DFT results

At the DFT (r2SCAN) level, silver at the copper position in Cu₂SiTe₄ (P4̄2m) (substitution level 1/8) shows a density of states within about 0.4 eV of the Fermi level of 0.652 states/eV per atom. At the HISS level, the (110) surface plane of F₆NaRb₂Rh (Fm3̄m) (6.0 Å thick film) shows a computed smallest direct gap of 5.638 eV. At the hybrid DFT (HSE06) level, zirconium at the tantalum position (site 2 of 2) in anosovite-type tritantalum pentanitride (substitution level 1/18) (remark: doubtful: the k-mesh, or the interpolation on it, may be too coarse) shows a computed widest gap near the Fermi level of 2.279 eV. At the revTPSS level, cubic potassium tantalum oxide shows a computed widest gap near the Fermi level of 2.156 eV and a computed gap between filled and empty levels of 2.156 eV. Experimentally, it has a band gap of 3.5 eV (perovskite). According to DFT (r2SCAN), the (101̄0) surface plane of Co₂Fe₇ (P3̄m1) (3.4 Å thick film) has a net moment of 2.74 μB per atom. At the DFT-PBEsol level, the (101̄0) surface plane of AgMg₃Y₃Zn₂ (P6̄2m) (12.9 Å thick film) shows a density of states within about 0.2 eV of the Fermi level of 1.083 states/eV per atom. At the DFT (r2SCAN) level, TaMoCN (P3m1) shows a density of states within about 0.4 eV of the Fermi level of 0.297 states/eV per atom. According to WC, Cs2TlH3F6 (C2/m) has a volume of 21.3 Å³ per atom. At the DFT (LDA) level, rhenium at the titanium position in A15 IrTi₃ (substitution level 1/24) (remark: doubtful: it includes the strain energy of another functional's geometry) shows a substitution energy of -0.43 eV. At the DFT-PBEsol level, CoGa₃Hf₃ (C2/m) shows a density of states within about 0.4 eV of the Fermi level of 0.680 states/eV per atom, a shear modulus (Hill average) of 63.31 GPa, a Young's modulus (Hill average) of 165.3 GPa, a Poisson's ratio (Hill average) of 0.305, a longitudinal speed of sound in a polycrystal of 4.470 km/s and a transverse speed of sound in a polycrystal of 2.365 km/s. At the DFT-PBEsol level, Ta3Ru4Al (P4/mmm) (remark: without LO-TO splitting) shows a top optical phonon of 358 cm⁻¹. At the hybrid DFT (HSE06) level, tantalum at the cadmium position in cadmium indium oxide (I4₁/amd) (substitution level 1/4) shows a computed widest gap near the Fermi level of 1.717 eV and a computed gap between filled and empty levels of 0.000 eV. According to hybrid DFT (HSE06), molybdenum at the tantalum position (site 1 of 2) in NbO₁₀Ta₂V (Amm2) (substitution level 1/4) has a computed widest gap near the Fermi level of 1.927 eV, a computed gap between filled and empty levels of 0.878 eV, a net spin moment of the cell of 1 μB and a largest spin moment on one atom of 0.420 μB. At the DFT (r2SCAN) level, the (112̄0) surface plane of LaMgPd₄Sc₂ (R3̄m) (6.8 Å thick film) shows a work function of 3.51 eV. According to hybrid DFT (HSE06), the (110) surface plane of HfPdZn₄ (P4/mmm) (10.6 Å thick film) (remark: doubtful: it includes the strain energy of another functional's geometry) has a surface energy of 1.26 J/m². At the HISS level, the (010) surface plane of alpha-copper(II) pyrovanadate (10.2 Å thick film) (remark: not the ground state) shows a net moment of 0.18 μB per atom.